DFT results

crystal	system	method	remark	result
OH-terminated amorphous HfO<sub>2</sub> (6.7 OH nm⁻²)	HfCl4 adsorbed on a full inhibitor layer of dichlorodimethylsilane (bound by SiMe2Cl2 + H* → SiC2H6Cl* + HCl; 3.3 per nm²), A = 1.19 nm² per cell	HSE06-D3(BJ)//r²SCAN+rVV10	not checked against measurements; one patch of a glass that a learned potential made	non-dissociative adsorption energy (negative if bound) -0.87 eV
clean TiN (100) facet	reaction [C2H5S2]* + Ru(tmm)(CO)3 → [C2H5S2]Ru(tmm)(CO)2* + CO (Ru(tmm)(CO)3 = tricarbonyl(trimethylenemethane)ruthenium) at a full inhibitor layer of 1,2-ethanedithiol (bound by ethanedithiol → C2H5S2* + ½ H2; 3.4 per nm²), surface cell area 1.78 nm², p = 10 Pa	transition-state theory on optB88-vdW//r²SCAN+rVV10	not checked against measurements; an unconfirmed saddle; its electronic state is in doubt; the reference layer relaxed to a lower form; with estimated vibrations	Arrhenius activation energy for reaction from the adsorbed state (250 °C) 1.45 eV; log10 of the surface reaction rate constant relative to the adsorbed state, k in s⁻¹, T = 250 °C -2.7; log10 of the backward rate constant (s⁻¹) at 250 °C 7.0; log10 γ (γ = reaction probability per collision) at 250 °C -15.7
clean (100) surface of copper	reaction Hf(NEtMe)4 → C12H31HfN4* + H* (by C-H scission; Hf(NEtMe)4 = tetrakis(ethylmethylamido)hafnium), surface cell area 1.01 nm², p = 10 Pa	transition-state theory on optB88-vdW//r²SCAN+rVV10	r2SCAN+rVV10 missed its lab check on sticking probabilities; assumes that the H is carried off; crowded by its periodic images	log10(r<sub>net</sub> / s⁻¹) per site at 150 °C, competing reactions neglected 2.6; log10(r<sub>net</sub> / s⁻¹) per site at 250 °C, competing reactions neglected 2.9; log10(r<sub>net</sub> / s⁻¹) per site at 350 °C, competing reactions neglected 1.7; log10(r<sub>net</sub> / s⁻¹) per site at 450 °C, competing reactions neglected 0.8
bare W(110)	reaction MoO2(acac)2 → C10H13MoO6* + H* (by C-H scission; MoO2(acac)2 = bis(acetylacetonato)dioxomolybdenum) at a full inhibitor layer of acetic acid (bound by AcOH → C2H3O2* + ½ H2; 7.4 per nm²), less one molecule per cell,, 1.48 nm² cell, gas at 10 Pa	transition-state theory on rev-vdW-DF2//r²SCAN+rVV10	not checked against measurements; with estimated vibrations	log10 of the surface reaction rate constant relative to the adsorbed state, k in s⁻¹, T = 250 °C -5.5
OH-terminated amorphous SiO<sub>2</sub> (4.1 OH nm⁻²)	reaction [C6H5O3P]H* + MoO2Cl2 → [C6H5O3P]MoO2Cl* + HCl at a full inhibitor layer of phenylphosphonic acid (bound by PhPO3H2 + OH* → PC6H6O3* + H2O; 3.4 per nm²), surface cell area 1.45 nm², p = 10 Pa	transition-state theory on rev-vdW-DF2//r²SCAN+rVV10	not checked against measurements; one patch of a glass that a learned potential made; the slab has a lower form; with estimated vibrations	Arrhenius activation energy for reaction from the adsorbed state (400 °C) 1.15 eV; log10 of the surface reaction rate constant relative to the adsorbed state, k in s⁻¹, T = 400 °C 4.6; log10 γ (γ = reaction probability per collision) at 400 °C -7.2
clean (0001) surface of ruthenium	reaction CCTBA → C12H9Co2O6* + H* (by C-H scission; CCTBA = dicobalt hexacarbonyl tert-butylacetylene) at a full inhibitor layer of butanethiol (bound by BuSH → C4H9S* + ½ H2; 5.7 per nm²), A = 1.57 nm² per cell	rev-vdW-DF2//r²SCAN+rVV10	not checked against measurements; a surface atom is drawn up, over an unknown barrier; from a constrained structure, not a true saddle	ΔE‡ relative to the separated reactants 6.07 eV; energy barrier with respect to the adsorbed state 6.67 eV; shift of the transition-state energy by the inhibitor, inhibited less uninhibited surface, each at its best site 12.18 eV